Computed values

## Ga8Al2N4As3P3 (space group Pm, #6)
HSE06 hybrid DFT results
computed band gap: 0.00 eV